| Formula | Symmetry | System | Functional | Remark | Result |
|---|---|---|---|---|---|
| a-Hf$_{0.5}$Zr$_{0.5}$O$_2$ on a-SiO$_2$ | - | O vacancy (charge +2; 3.1 Å into the amorphous SiO2 from the interface; nearest its centre are O at 1.2 Å, O at 1.7 Å and Si at 2.0 Å) in a stack | PBEsol on HSE06 geometries | atoms' shifts narrowly missed their lab check; one small model of the interface; includes a wider rearrangement of the stack | defect-induced initial-state O 1s binding-energy shift for one atom 3.4 Å from the defect center (2nd highest value among 3 site types at that distance) 0.67 eV; initial-state O 1s core-level shift (CLS) in binding energy due to the defect for a single atom at 3.4 Å from its centre (highest in value of 3 inequivalent sites there) 0.81 eV; defect-induced ΔE$_B$(O 1s) (initial state, one atom 3.6 Å from the defect center, lower of 2 distinct values there) 0.23 eV; defect-induced O 1s core-level binding energy shift (initial-state approximation, single atom at 3.6 Å from the defect centre, higher-valued of 2 groups there) 0.35 eV; initial-state shift in the 2p binding energy of one silicon atom caused by the defect centered 3.6 Å away 0.69 eV |
| Ru | P63/mmc | ordered alloy with Se on 1 of 16 Ru sites, neutral Ru15Se cell of symmetry Pm, in tension along [0001], other stresses relaxed | RPBE | the cell distorts with no load, and only one orientation of that was followed | tensile stress (true) at 11.2% extension 25.0 GPa; tensile stress (true) at 12.5% extension 24.6 GPa |
| pristine Cu(111) | - | C atom (in C6H5CoO; bonded to H, 2 C and Co; one of 5 alike) of the adsorbed product of the step CoCp(CO)2 → Co(C5H5)(CO)* + CO*, adsorbed at a surface density of 1.14 × 10¹⁴ per cm² | PBEsol ΔSCF on r2SCAN+rVV10 geometries | its lab check passed, but had no case like this; not fully relaxed in its magnetic state; the product may have lower forms | E$_B$(C 1s) (E$_F$ = 0, calibrated to one experimental line) 284.36 eV |
| gas-phase dissociative attachment (e + ZrCl$_3$(NSi$_2$H$_6$) → NSi$_2$H$_6$⁻ + ZrCl$_3$) | - | - | CCSD(T)//ωB97X-D3(BJ) | not checked against measurements | thermochemical threshold at 0 K 1.72 eV |
| α-quartz SiO2 | P3221 | Ga on Si's site next to interstitial H, in its lowest form at each charge | HSE06 hybrid DFT | not checked against measurements | transition level ε(+/0) measured from the VBM 0.21 eV; pressure derivative of the (+1/0) level position above the valence-band maximum 16 meV/GPa; pressure coefficient of the (+1/0) transition level relative to the conduction band, as depth below the CBM 89 meV/GPa |
| near-interface Ga dangling bond (3 × N back bonds) with SH added, SiO$_2$ on polar GaN faces | - | depth 0.7 Å in the GaN, Ga-polar (0001) face against SiO$_2$, interface 1 | TASK | one site in one model; shallow levels aren't counted; a lower structure may be missing; the passivant also bonds to other atoms; a nearby site is lower; a lower state of another sort isn't counted; its depth differs with its charge | equilibrium trap charge state with the Fermi level at E$_v$ of GaN 2 e; lowest-energy charge state with the Fermi level at the GaN CBM 0.00 e |
| stibnite Sb$_2$S$_3$ | Pnma, no. 62 | interstitial Si atom (Si$_{\mathrm{i}}$) | HSE06 hybrid DFT | a further charge may be stable; a lower state may be missing; this method missed its lab check | upper limit of the stable charge-state range 4 e; lower limit of the stable charge states 0.00 e |
| NbAl3 | I4/mmm | He trapped at a vacancy of Nb, He next to 12 Al | r2SCAN meta-GGA | - | shortest He-Al interatomic distance 2.64 Å; He–vacancy distance (vacancy on the nearest ideal Nb site) 0.00 Å |
| Cl-terminated Ge(100)-(2×1), one Cl per dimer atom | - | etch step (*Ge)GeCl3 + Br(g) → *Ge• + GeBrCl3(g) (Br• breaking the last Ge-Ge back bond; once the site has reacted with 2 Cl2), A = 1.28 nm² per surface cell | r2SCAN+rVV10 | this method missed its lab check on barriers; includes the strain of a crowded layer; semilocal DFT tends to lower or remove radicals' barriers; without the halogen atom's spin-orbit coupling | relative energy of the transition state, with the separated reactants as zero 0.14 eV |
| Ir | Fm-3m, no. 225 | free-standing 3.11 nm thick (111) film, 14 atomic layers thick, top surface covered by an ordered nitrogen overlayer at 7.8 atoms nm⁻², T = 300 K, current ∥ [10-1], from atomic-sphere projections | r2SCAN meta-GGA | the adsorbed layer is unstable against desorbing as molecules | fraction of the ballistic conductance carried by the adsorbed N atoms 0.6 %; ballistic conductance projected onto layer 1 from the top, normalized to the total 5.9 %; ballistic conductance projected onto layer 2 from the top, normalized to the total 7.4 %; ballistic conductance projected onto layer 3 from the top, normalized to the total 6.3 %; ballistic conductance projected onto layer 4 from the top, normalized to the total 6.8 %; ballistic conductance projected onto layer 5 from the top, normalized to the total 7.3 % |
| aminated m-HfO$_2$(001) with 3.8 bridging NH$_2$/nm² and 3.8 bridging OH/nm² | - | C atom (in C4F5; bonded to 2 F and C; C-F 1.32 to 1.33 Å, C-C 1.34 Å) of reacted hexafluorobutadiene (split into C4F5 (on O) and F (on Hf)), adsorbed at a surface density of 0.95 × 10¹⁴ per cm² | r2SCAN ΔSCF on r2SCAN+rVV10 geometries | its lab check passed, but had no case like this; the surface is metastable, as it has a lower form; other products may be lower | C 1s BE (vs. E$_{vac}$ of the adsorbate-free surface, one-point calibration to experiment) 293.19 eV |
| amorphous 2:3:1 indium-gallium-zinc oxide | - | In atom (bonded to 6 O; 3.92 Å from the defect) at an O vacancy holding one H (charge +1; as H on metal; the missing O was bonded to 3 In and 1 Ga; nearest metals In at 2.3 Å, In at 2.4 Å, Ga at 2.4 Å, In at 2.5 Å and Ga at 2.8 Å) | r2SCAN meta-GGA | not checked against measurements; a learned potential made the glass; without the cell's charged background, about 0.2 eV higher per unit of positive charge; with the core hole its sign may differ | In 1s binding energy shift without final-state effects, relative to the In average in the defect-free film -0.07 eV; defect-induced initial-state shift in the In 1s binding energy of the same atom -0.11 eV |
| amorphous 3:2:1 indium-gallium-zinc oxide | - | Ga atom (bonded to 3 O and 1 H; to 4 O without the defect; 1.79 Å from the defect) at an O vacancy holding one H (charge +1; as H on metal; the missing O was bonded to 2 In and 2 Ga; nearest metals Ga at 1.8 Å, Ga at 2.1 Å, In at 2.5 Å, In at 2.6 Å and In at 3.6 Å) | r2SCAN meta-GGA | such values missed their lab check; a learned potential made the glass | gallium-71 quadrupolar coupling C_Q -36.2 MHz; EFG asymmetry parameter η 0.85 |
| bare Si(001)-2×1 | - | band of the Ge-B stretch of BH2 bonded to two Ge (the lower in wavenumber of 2 such; one mode per cell) at the reacting site after the step BH3(g) → BH2* + H* (at the two atoms of one dimer (bare Ge and bare Ge)), A$_{cell}$ = 2.4 nm² | DFT (PBEsol) | not checked against measurements; the product may have lower forms; rough, from few k-points | infrared band strength per cell, summed over the two in-plane axes 17 km/mol |
| cubic Y2O3 | Ia-3 | Zn on Y's site, charge -2, spin 1/2, on the Y site with 6 O at a mean 2.28 Å, about C1 symmetry, nucleus: O with 4 Y at 2.22 to 2.29 Å, 3.67 Å from the atom with the most spin | DD-PBE0 on HSE06 geometries | this charge is never the stable one | a$_{iso}$(¹⁷O) -17.2 MHz; anisotropic part b of the ¹⁷O hyperfine interaction (A∥ = a$_{iso}$ + 2b) -3.89 MHz; ¹⁷O C$_Q$ -0.90 MHz; Voronoi atomic spin population ρ 0.057 electrons |
| a-InGaZnO$_4$ cooled at a rate of 3 × 10¹² K/s | - | O atom (neighbours Ga at 1.83 Å (which has 4 O), Zn at 2.01 Å (4 O), Zn at 2.05 Å (5 O), Zn at 2.30 Å (5 O)), defect-free, melt-quenched sample 8, broadened by 1 eV, energy scale aligned to the experimental peak of ZnO | r2SCAN with half a core hole | such values missed their lab check; a learned potential made the glass | O K-edge absorption threshold (taken at a cross-section of 0.25 Mb) 532.26 eV; intensity-weighted mean energy of the O K-edge absorption (528–548 eV) 538.86 eV; O K-edge XANES peak energy (peak 1 of 4) 534.2 eV; energy position of oxygen K-edge XANES peak 2 of 4 536.1 eV; O K-edge absorption peak energy (3rd of 4 peaks) 539.5 eV; 4th peak energy in O K-XANES (of 4 peaks) 542.1 eV |